{"compound": "Zr3Co", "space_group": "Cmcm", "system": "(041) surface", "method": "DFT-r2SCAN", "specific surface energy [J/m^2]": 1.74}
{"compound": "CsCl-type OsTi", "method": "DFT-r2SCAN", "enthalpy of formation [eV per atom]": -0.81}
{"compound": "ordered Mg₀.₇₅Zn₀.₂₅Te", "space_group": "P-4m2", "method": "G0W0 with spin-orbit coupling", "theoretical electronic band gap [eV]": 3.22}
{"compound": "ordered Ga₀.₅Al₀.₅N", "space_group": "P3m1", "method": "DFT-HSE06", "smallest HSE06 direct gap between the first and second conduction bands near the band edge (up to 5 eV) [eV]": 2.68}
{"compound": "Ni₃SrSb₂", "space_group": "C2/m", "method": "DFT-r2SCAN", "average volume per atom [Å³ per atom]": 18.6}
{"compound": "CuRu₄Ta₃", "space_group": "Pmmm", "system": "(011) slab", "method": "DFT-r2SCAN", "specific surface energy [J/m^2]": 2.74}
{"compound": "AuLa", "space_group": "Cmcm", "method": "r2SCAN+rVV10", "average volume per atom [Å³ per atom]": 27.2}
{"compound": "Zn8CrTa7O28", "space_group": "P1", "method": "DFT-r2SCAN", "enthalpy of formation [eV per atom]": -2.47}